Computed values

Crystal  Symmetry  Theory  Average volume per atom [Å³ per atom]
Al7P6Sb  R3m  GFN1-xTB (tight binding)  21.9